Simulation summary

amorphous InGaZnO4 (cooled at 270 K/ps), Zn atom (bonded to 4 O; 2.67 Å from the defect) at an O vacancy holding one H (charge +1; as H on metal; the missing O was bonded to 1 In, 1 Ga and 1 Zn; nearest metals Ga at 2.0 Å, In at 2.1 Å, Zn at 2.7 Å, In at 3.1 Å and Ga at 3.4 Å) / r²SCAN (remark: such values missed their lab check; a learned potential made the glass; the sign means little, as η is near 1) / ⁶⁷Zn quadrupolar coupling constant C_Q: -26.8 MHz / EFG asymmetry parameter η: 0.96
Si0.5Ge0.5(100)-(2×1), with one H on each dimer atom, after adsorbing 2.4 HF per nm², 1.23 nm² cell / r²SCAN+rVV10 (remark: a rebuilt layer, which a real surface needn't reach; one random arrangement of the alloy; this method missed its lab check on level shifts) / vacuum-referenced valence-band maximum (VBM) of the slab: -5.49 eV / LUMO energy of the slab with respect to the vacuum level: -3.88 eV
amorphous SiO2 with 4.1 OH per nm², C atom (in C5H9N2, which has no bond to the surface; bonded to H and 2 N) of reacted 1,3-dimethylimidazol-2-ylidene (turned into C5H9N2 (with H from the slab, with no bond to the surface)), coverage 0.69 per nm² / PBEsol ΔSCF on r²SCAN+rVV10 geometries (remark: not checked against measurements; one small patch, and a learned potential made the glass; the surface is metastable, as it has a lower form; other products may be lower) / core-level C 1s binding-energy shift (relative to C bonded to 2 N in gaseous IMe): 2.77 eV
monoclinic HfO2 (P21/c), Ir on Hf's site, in the growth that favours it most, with chemical potentials relative to the elements of -0.66 eV for Ir and -9.21 eV for Hf / r²SCAN with HSE06 band edges (remark: not checked against measurements) / energy of formation for net charge +3 with the electron chemical potential at the VBM: -1.06 eV / energy of formation for net charge +2 with the electron chemical potential at the VBM: -0.74 eV / energy of formation for net charge +1 with the electron chemical potential at the VBM: 0.28 eV / energy of formation for net charge 0 with the electron chemical potential at the VBM: 1.99 eV / energy of formation for net charge -1 with the electron chemical potential at the VBM: 4.58 eV / energy of formation for net charge -2 with the electron chemical potential at the VBM: 9.11 eV
gas-phase reaction WOCl4(py) → WOCl4 + pyridine, py: pyridine / PBE0-D3(BJ) / R(W-N_LG) in the reactant, LG = leaving group: 2.463 Å / Σ(Wiberg-Mayer bond orders) to the leaving ligand: 0.24 / inverse compliance constant of the breaking bond: 71 N/m / sum of Bader atomic charges over the leaving ligand in the reactant: 0.08 e / electronic bond dissociation energy without fragment relaxation: 125 kJ/mol
gas-phase dissociation PCl2(OtBu)⁻ → PCl(OtBu) + Cl⁻ / ωB97M-V//ωB97X-D3(BJ) (remark: not checked against measurements) / energy change on dissociation at 0 K: 0.85 eV
β-Si3N4 (P63/m), interstitial C, net spin 1 μB at charge +1 and 2 μB at charge 0, in a metastable form at charge 0 / HISS + one-dimensional multiphonon theory with HSE06 coupling (remark: one vibration describes it poorly; from an extrapolated curve; near or past the s-wave limit, so it only shows fast capture; such values missed their lab check badly, and real capture can be far faster) / direct multiphonon electron capture cross-section at 300 K, charge state +1: 7.7e-13 cm²
the gas-phase abstraction SiHCl3 + H → SiHCl2 + HCl / ωB97X-D3(BJ) / change in entropy from reactants to products at 298 K and 1 bar: 54.8 J/(mol K) / ZPE contribution to the enthalpy of reaction: 9.7 kJ/mol
gaseous GeCl4(py), name: tetrachloro(pyridine)germanium / r²SCAN-D4//ωB97X-D3(BJ) (remark: not checked against measurements; DFT may falsely share the charge between the ion's pieces) / adiabatic ionization energy (cation is a weakly bound complex of fragments): 8.56 eV
AlBr2I adsorbed on Al-terminated γ-TiAl(110) / RPBE//rev-vdW-DF2 (remark: the same calculation in rev-vdW-DF2 missed its lab check) / surface binding energy of the adsorbate, Eb (negative if bound): -1.28 eV / formation energy relative to Al(s), HBr(g), HI(g) and H₂(g): -4.11 eV
gas-phase dissociative electron attachment e⁻ + Si(nPr)(OMe)2 → Si(nPr)(OMe) + OCH3⁻ / PBE0-D3(BJ)//ωB97X-D3(BJ) (remark: not checked against measurements) / thermochemical threshold Eth(0 K): 1.95 eV
single Si adatom on the Si-terminated (111) surface of C54-TiSi₂, ideal cut, with a the shortest axis and c the longest / RPBE (remark: not checked against measurements; another, rearranged cut of this plane is lower) / E_f^eff at 300 °C (relative to stoichiometric bulk): 0.25 eV